First-principles data

atomic F adsorbed on bare Mo(110), coverage 0.89 per nm² by rev-vdW-DF2 (remark: the same calculation in r2SCAN+rVV10 missed its lab check) -> adsorption energy, defined as E(adsorbate/surface) − E(surface) − E(free adsorbate) -5.19 eV, Ead referenced to 0.5 F2 -4.01 eV
dissociation of C2H5I into C2H5 and I in the gas phase, parent molecule: iodoethane by CCSD(T)//ωB97X-D3(BJ) (remark: not checked against measurements) -> bond dissociation energy (BDE) at 0 K 2.31 eV
aluminium nitride, point defect P_N, net charge +1, 1 unpaired e⁻, 1E20 defects/cc, temperature 300 K, relaxation-time approx., free-carrier scattering omitted by PBEsol (partly with r2SCAN force constants) + T-matrix and Boltzmann transport (remark: the same calculation in r2SCAN missed its lab check on dopants that give free carriers; the defect's scattering is probably a little low; leaves out scattering by the defect's spin or reorientation; sensitive to a small gap between the defect's levels) -> phonon frequency at 50% cumulative lattice thermal conductivity 5.8 THz, phonon mean free path at 50% cumulative thermal conductivity 69 nm
a-HfO2 with a surface OH coverage of 6.7 per nm², reaction MoCl5 → MoCl4* + Cl* at a full inhibitor layer of 3-hexyne (bound by hexyne + H* → C6H11*; 2.5 per nm²), lateral cell area 1.19 nm², under 10 Pa of gas by transition-state theory on optB88-vdW//r2SCAN+rVV10 (remark: not checked against measurements; an unconfirmed saddle; in the adsorbed product the ligand only bridges to the surface; includes a rearrangement of the surface; one patch of a glass that a learned potential made; the adsorbed precursor is ionized, so this holds only at about one per cell; the product can fall back, so it assumes a further step that takes 1 s; with estimated vibrations) -> base-10 logarithm of the per-site net rate in s⁻¹ at 250 °C, assuming no competing reactions -2.8, base-10 logarithm of the per-site net rate in s⁻¹ at 400 °C, assuming no competing reactions -2.9, base-10 logarithm of the per-site net rate in s⁻¹ at 550 °C, assuming no competing reactions -4.7
CH2C(O)CHC(CH2)O + O → CH2C(O)CHC(CH)O + OH reaction with all species adsorbed on Rh(111) by harmonic transition-state theory on optB88-vdW//rev-vdW-DF2 (remark: the same calculation in rev-vdW-DF2 missed its lab check on barriers) -> lg(kf/s⁻¹) at 200 °C, site-normalised, unit coverages -3.9, lg(kf/s⁻¹) at 300 °C, site-normalised, unit coverages -1.0, lg(kf/s⁻¹) at 400 °C, site-normalised, unit coverages 1.2, log10 of the reverse rate constant in s⁻¹ at 300 °C, per site at unit coverages 5.1
polar o-HfO2 with 3.12% of the cations replaced by Mg and 1.56% of the O sites left vacant as compensation, biaxially strained (+3%) (001) film, single Hf31MgO63 SQS, coherent polarization reversal, O-crossing path through Pbcm (cation planes traversed) by r2SCAN+rVV10 -> average relative displacement of anions and cations on polarization reversal 0.767 angstrom, effective charge of an anion over its travel -2.08 e
amorphous InGaZnO4 (cooled at 3 K/ps), O atom (bonded to 1 In, 1 Ga and 2 Zn at 1.86 to 2.17 Å) (the lower in coupling of 2 such), defect-free, quenched sample 1 by HSE06 on r2SCAN geometries (remark: such values missed their lab check; a learned potential made the glass) -> ¹⁷O NMR quadrupolar coupling parameter C_Q 2.45 MHz
reaction MoO2Cl2(g) + 5/2 Si2H6(g) → MoSi2(s) + SiCl2(g) + 2 SiO(g) + 15/2 H2(g) by RPBE//rev-vdW-DF2 (remark: this method missed its lab check, putting depositions too far uphill) -> E_elec(products) − E_elec(reactants) 1.68 eV, reaction free energy at 200 °C with each gas at 1 bar -2.47 eV, reaction free energy at 300 °C with each gas at 1 bar -3.25 eV, reaction free energy at 400 °C with each gas at 1 bar -4.04 eV
gas-phase dissociative ionization e⁻ + AlHMe2 → AlMe2 + H⁺ + 2 e⁻ by CCSD(T)//ωB97X-D3(BJ) (remark: not checked against measurements) -> thermodynamic threshold energy at 0 K 17.24 eV
C14 LaOs2, after r2SCAN structural relaxation by PBEsol + Boltzmann transport with a constant mean free path (remark: the same calculation in r2SCAN missed its lab check) -> Hall carrier density at 295 K from the absolute value of the average Hall coefficient 15.5 ×10²² cm⁻³, μ_Hall/ℓ (T = 295 K, MFP ℓ in nm) 0.339 cm²/(V s)
elemental silicon, point defect Mn_Si, charge 0, spin 3/2, about C3v symmetry, nucleus: Si with 4 Si at 2.33 to 2.36 Å, 3.85 Å from the atom with the most spin, mean of 3 alike by HSE06 hybrid DFT (remark: may be spin-contaminated) -> Voronoi spin population of the atom 0.000 electrons, spin-up minus spin-down s occupation in the atom's PAW sphere 0.001 electrons, p contribution to the site's PAW-sphere spin magnetisation -0.003 electrons, d-projected spin magnetization within the atom's PAW sphere 0.001 electrons
cyclo-CH2CHCHCH2CHCHCHCH adsorbed on Cu(111) by optB88-vdW//rev-vdW-DF2 (remark: the same calculation in rev-vdW-DF2 missed its lab check) -> energy of adsorption (negative = exothermic) -0.77 eV, energy of formation from CH4(g) and H2(g) 8.59 eV
polar orthorhombic (Pca21) Hf0.5Zr0.5O2 with Sr on 3.12% of the cation sites and compensating vacancies on 1.56% of the O sites, (111) film at +3% biaxial strain, one quasi-random Zr16Hf15SrO63 cell by r2SCAN+rVV10 -> mean BEC of Sr 2.61 e, mean BEC of Hf 5.22 e, mean BEC of Zr 5.29 e, mean BEC of O -2.63 e
SiClCH3 on Si-terminated Mo5Si3(110) by RPBE//rev-vdW-DF2 (remark: the same calculation in rev-vdW-DF2 missed its lab check) -> formation energy (gas-phase reference states: CH4, SiH4, HCl, H2) -0.81 eV
gaseous GaMe3(NHMe2), name: (dimethylamine)trimethylgallium by binary-encounter-Bethe (BEB) theory on Hartree-Fock orbitals with an ωB97M-V threshold (remark: not checked against measurements) -> electron-impact TICS at 10 eV 0.435 Å², electron-impact TICS at 12 eV 1.17 Å², electron-impact TICS at 15 eV 2.83 Å², electron-impact TICS at 20 eV 7.28 Å², electron-impact TICS at 30 eV 13.8 Å², electron-impact TICS at 50 eV 19.2 Å²
defect complex of an oxygen vacancy and an added nitrogen atom near the a-SiO2/a-InGaZnO4 heterointerface, 6.4 Å into the a-InGaZnO4 from interface 1 by HISS (remark: one site in one model; includes a wider rearrangement of the stack; not checked against measurements) -> binding energy Eb referenced to an isolated N atom, positive for a bound state, with the defect charge unchanged at +1 3.78 eV
α-cristobalite SiO2(101) terminated by 4.9 non-geminal single silanol groups per nm², reaction O-H* + VOCl3 → O-VOCl2* + HCl (first ligand exchange), in-plane supercell area 1.63 nm² by rev-vdW-DF2//r2SCAN+rVV10 (remark: not checked against measurements) -> adsorption energy before reaction, E(adsorbed) − E(separated) -0.37 eV, energy change on going from the separated reactants to the separated products 0.01 eV, best-site reaction energy including product desorption, from separated reactants to separated products (best of the sites found) -0.17 eV, reaction energy from separated reactants to adsorbed products, before desorption -0.42 eV, desorption energy of the gas-phase product 0.43 eV
reaction cyclo[C(CH3)(NCH3)N(CH3)Si]* → SiN(C(CH3)(NCH3))(CH3)* on Ir(111) by RPBE//rev-vdW-DF2 (remark: not checked against measurements) -> ΔE of reaction with adsorbates at infinite separation -0.60 eV
the reaction Ru(cyclo[CCHCHCHCH])(Cp)* → Ru(Cp)* + cyclo[CCHCHCHCH]* on Ru(10-11) by optB88-vdW//rev-vdW-DF2 (remark: this method puts whole depositions too far uphill) -> ΔE of reaction with adsorbates at infinite separation -0.01 eV
the reaction Mo(NH3)Cl2* → Mo(NH2)Cl2* + H* on Mo/N-terminated β-Mo2N(001) by RPBE//rev-vdW-DF2 (remark: this method puts whole depositions too far uphill) -> ΔE of reaction with adsorbates at infinite separation -0.12 eV
CNH adsorbate on the NiAl(110) slab with mixed Al–Ni termination and a pre-existing adlayer of 6.4 CN units per nm², slab cell with a surface area of 0.94 nm² by r2SCAN+rVV10//rev-vdW-DF2 (remark: the same calculation in rev-vdW-DF2 missed its lab check on clean surfaces; the layer rearranges into a higher form than its reference, and a lower one may exist) -> formation energy w.r.t. CH4(g) + NH3(g) + H2(g) 2.95 eV, change in adsorption energy relative to the clean surface (positive = weaker binding) 0.83 eV
clean Ge(001)-2×1, strained by −1.5% in its plane, reaction PH3(g) → PH2* + H* (dissociative adsorption) at the two atoms of one dimer (bare Ge and bare Ge), 2.48 nm² cell by r2SCAN+rVV10 (remark: this method missed its lab check on barriers) -> surface reaction barrier from the adsorbed reactant, E_act 0.89 eV, energy of the transition state above the separated reactants -0.16 eV, energy barrier of the reverse step 1.40 eV
a shorted capacitor of polar (Pca21) Hf0.5Zr0.5O2 (111) between Ru(0001) electrodes, 6 cation planes thick, ordered alloy, hcp Ru strained to fit the film, abrupt single-domain model, polarization counted from cubic fluorite, with Al in place of all the outermost cations and 1/2 O removed for each outermost cation at its top interface, polarized away from the top interface by r2SCAN+rVV10 (remark: not checked against measurements) -> change in electron barrier height at the top interface relative to the stoichiometric interface 0.13 eV
aqueous cleavage of the Ge-Si bond of Ge(OSiH3)(SiH3)2-SiH3 (a cluster model of SiGe under its native oxide) by HF, direct reaction in 1 M etchant without forming an adduct, 3 extra explicit solvent waters by ωB97M-V/SMD//B3LYP-D4 (remark: this method missed its lab check; the change with temperature is unreliable; ωB97M-V's barriers for Ge and SiGe are far above those from measured etch rates) -> ΔG‡ at 80 °C (maximum rise in G from the reactants or any prior minimum) 162.9 kJ/mol, decadic logarithm of the Eyring–Polanyi rate per bond in s⁻¹ at 80 °C with etchant at 1 mol dm⁻³ -11.2
bare W(110), reaction [C5H7O2]* + Mo(C6H6)2 → [C5H7O2]Mo(C6H6)* + C6H6 at a full inhibitor layer of acetylacetone (enol) (bound by Hacac → C5H7O2* + ½ H2; 2.7 per nm²), 1.48 nm² cell, gas at 10 Pa by transition-state theory on rev-vdW-DF2//r2SCAN+rVV10 (remark: not checked against measurements; a spectator ligand has slipped on or left its metal; a structure isn't fully relaxed; from a constrained structure, not a true saddle; with estimated vibrations) -> base-10 logarithm of the per-site net rate in s⁻¹ at 150 °C, assuming no competing reactions -19.6, base-10 logarithm of the per-site net rate in s⁻¹ at 250 °C, assuming no competing reactions -16.2, base-10 logarithm of the per-site net rate in s⁻¹ at 350 °C, assuming no competing reactions -13.8
α-GeTe [R3m], interstitial Cl by DD-RSH-CAM (remark: the guest may have taken a host atom's site) -> nearest-neighbour Cl–Ge distance, charge state -1 2.30 angstrom
pristine TiN(100), tricarbonyl(1,3-cyclohexadiene)ruthenium adsorbed on a full inhibitor layer of butanal (bound by butanal → C4H7O* + ½ H2; 5.6 per nm²), in-plane cell area 1.78 nm² by r2SCAN+rVV10 (remark: its electronic state is in doubt) -> shortest oxygen–hydrogen distance, from the molecule to an inhibitor 2.55 angstrom, height of the precursor Ru atom above the topmost heavy atom of the undisturbed layer 1.3 angstrom, net Bader charge of the adsorbed molecule -0.02 e
amorphous HfO2 between TiN(001) electrodes with 5.2 more O per nm², Mg on Hf's site (3.1 Å into the amorphous HfO2 from the electrode's outer plane; nearest its centre are Mg at 0.0 Å, O at 1.9 Å and O at 2.0 Å) in a stack by PBEsol on r2SCAN geometries (remark: atoms' shifts narrowly missed their lab check; one small model of the interface; the stack has a lower, rebuilt form) -> initial-state N 1s binding energy shift due to the defect, for a single atom 3.4 Å from the defect centre -0.29 eV, initial-state Ti 2p binding energy shift due to the defect, for a single atom 3.4 Å from the defect centre -0.16 eV, initial-state Hf 4f binding energy shift due to the defect, for a single atom 3.4 Å from the defect centre -0.17 eV, initial-state O 1s binding energy shift due to the defect, for a single atom 3.5 Å from the defect centre -0.07 eV
an isolated pair of neutral Sb and W atoms, lowest electronic state found, classical scattering by the repulsive part of the potential, by centre-of-mass energy by scalar-relativistic PBE0 (remark: not checked against measurements) -> MTCS at 100 eV 5.69 Å², MTCS at 300 eV 3.65 Å², MTCS at 1000 eV 2.09 Å², MTCS at 3000 eV 1.18 Å²
indium monophosphide, point defect N_i by DD-RSH-CAM (remark: a lower state may be missing; this method missed its lab check) -> q_max (stable charge states) 1 e, lowest charge state that is stable 0.00 e
second intermediate in the aqueous cleavage of the Si-Ge bond of Si(GeH3)(OH)2-GeH3 (a cluster model of SiGe) by water (helped by H3PO4), 3 further explicit waters, etchant at 1 mol/L, associative path; at this point: with the bond broken and a new group on the center by ωB97M-V/SMD//B3LYP-D4 -> partial charge on the central Si from IAO population analysis 1.56 e, IAO partial charge of the leaving germanium atom -0.35 e
polar o-ZrO2 with 3.12% of the cations replaced by Mg and 1.56% of the O sites left vacant as compensation, biaxially strained (0%) (001) film, single Zr31MgO63 SQS, coherent polarization reversal, O-crossing path through Pbcm (cation planes traversed) by HSE06 on r2SCAN+rVV10 geometries (remark: not checked against measurements) -> ferroelectric switching barrier 157.5 meV per formula unit